According to transition-state theory on HSE06-D3(BJ)//r2SCAN+rVV10, isopropanol adsorbed on methylated a-SiO₂ representing SiOCH, with surface densities of 2.8 nm⁻² for Si-CH₃ and 1.4 nm⁻² for OH (1.45 nm² supercell) (remark: not checked against measurements; one patch of a glass that a learned potential made; the slab may have a lower form) has an activation energy for molecular desorption from the Arrhenius equation at 250 °C of 0.73 eV, a base-10 logarithm of the rate constant for desorption of the intact molecule in s⁻¹ at 150 °C of 8.2, a base-10 logarithm of the rate constant for desorption of the intact molecule in s⁻¹ at 250 °C of 9.9, a base-10 logarithm of the rate constant for desorption of the intact molecule in s⁻¹ at 350 °C of 11.0 and a base-10 logarithm of the rate constant for desorption of the intact molecule in s⁻¹ at 450 °C of 11.8.